Calculations on Y6WO12 (R-3) with PBEsol yield a lowest ω_opt(Γ) (< 0 if imaginary) of 110.4 cm^-1, a relative permittivity εr (electronic contribution, averaged over directions) of 4.615, a static refractive index n(0) averaged over directions of 2.148 and an optical anisotropy Δn (ne − no) of -0.058.

Calculations on Ag2GeS3 (Cmc21) with SevenNet-0 (machine-learned potential) (remark: without LO-TO splitting) yield an ω_max(Γ) of 385 cm^-1.

Calculations on Na2ThBr6 (No. 162) with HSE06+D3(BJ) yield a lowest ω_opt(Γ) (< 0 if imaginary) of 23.89 cm^-1.

With r2SCAN, we obtain for LaIrAu (P-6m2) a volume per atom of 23 Å³/atom.

Calculations on BaB2PbO6 (R-3) (+1% biaxial strain in the (10-10) plane) with PBEsol yield a strain energy per atom of 1.144 meV per atom and an average in-plane stress (σxx + σyy)/2 (tensile > 0) of 1.346 GPa.

Calculations on PbTi2SnO6 (No. 160) with PBEsol (remark: doubtful: the cells may differ in a second way, such as a distortion that only some of them made, so their differences needn't come from the stated change; without LO-TO splitting) yield an ω_max(Γ) of 795 cm^-1.

Calculations on BeCdSi2P4 (I-4) with PBEsol yield a bulk modulus B0 of 89 GPa.

With PET-MAD-S 1.6 (machine-learned potential), we obtain for Ba6SnS8 (No. 225) (remark: without LO-TO splitting) an ω_max(Γ) of 246 cm^-1.

With PBEsol, we obtain for Ca2PCl (No. 166) a density of 2.469 g/cc, a mean nearest-neighbour distance of 2.852 Å, an a of 4.135 Å, a c of 19.97 Å and an average Ca-site bond length (6 nearest neighbors) of 2.916 Å.

Calculations on CaCuAl6 (No. 123) with HSE06 yield a formation enthalpy of -0.2 eV per atom.

Calculations on Cs2Hg2Br2I3Cl (No. 6) with r2SCAN yield a formation enthalpy of -1.2 eV per atom.

Calculations on Si5CGe4 (No. 160) (-2% strain applied along the [0001] axis) with SevenNet-l3i5 (machine-learned potential) (remark: without LO-TO splitting) yield an ω_max(Γ) of 694 cm^-1.

With optB86b-vdW, we obtain for SnVTe4 (No. 187) an average DOS within approximately ±0.2 eV of the Fermi level of 0.521 states/eV per atom, a near-EF spin polarization of -14.32 % and a maximum spin magnetic moment on a single atom of 0.959 μB.

Calculations on La2Cu2GeAl (No. 187) with PBEsol (remark: without LO-TO splitting) yield an ω_max(Γ) of 282 cm^-1.

Calculations on Zn3CoN (P4/mmm) with LDA yield a net magnetic moment μ of 0.1 μB per atom.

With PBEsol, we obtain for AlNbO4 (P2/c) (remark: doubtful) a direction-averaged hole mass mh (harmonic mean) of 2.067 m₀.

With PBEsol, we obtain for TaRu2Si (No. 123) an elastic Debye temperature θD of 419.4 K.

With r2SCAN, we obtain for NiPtF6 (No. 148) an a of 4.915 Å, a c of 13.64 Å, a density of 6.422 g/cc and a mean nearest-neighbour distance of 1.954 Å. Experiment gives NiPtF6 (R-3) a = 4.94, c = 13.69 Å (LiSbF6 type, powder) and a density of 6.35 g/cm³ (LiSbF6 type, powder).

With PBEsol+DMFT, we obtain for Mn3SnN antiperovskite a maximum PM-phase persistent d-shell moment of 3.137 μB and a largest unscreened (instantaneous) d-shell local moment of 3.397 μB.

With MS0, we obtain for TiIrZnAl (No. 216) (-1% strain applied along the [111] axis) a strain energy per atom of 1.751 meV per atom and a stress along the uniaxial loading direction (positive for tension) of -3.321 GPa.

Calculations on antifluorite Li2Te (Fm-3m) (-1.5% biaxial strain in the (001) plane) with r2SCAN yield a lowest ω_opt(Γ) (< 0 if imaginary) of 259.8 cm^-1, a relative permittivity εr (electronic contribution, averaged over directions) of 4.587, a static refractive index n(0) averaged over directions of 2.142 and an optical anisotropy Δn (ne − no) of 0.011.

With r2SCAN+rVV10, we obtain for Pb3SnS4 (Amm2) (+1.6% biaxial strain in the (001) plane, other dimensions held) (remark: without LO-TO splitting) an ω_max(Γ) of 266 cm^-1.

With PBEsol, we obtain for ZnInAlSe4 (No. 82) an εs of 10.

With GFN1-xTB (tight binding), we obtain for GeSi7 (P-4m2) (-3% uniaxial strain along [001]) a theoretical minimum vertical band gap of 0.300 eV.